Computed values

- the reaction Rh(acac)(cod)* → Rh(acac)* + cod* on Rh(211) precovered with 7.3 CO per nm², 1.78 nm² cell, acac: acetylacetonate, cod: 1,5-cyclooctadiene: rev-vdW-DF2 (remark: DFT didn't follow the whole path) Rh–C distance in the transition state, breaking bond 2.47 angstrom, magnitude of the TS imaginary frequency with the slab atoms held fixed 58 cm^-1, net atomic Bader charges summed over the adsorbate in the transition state 0.57 e, ZPE(TS) − ZPE(reactant state) -0.09 eV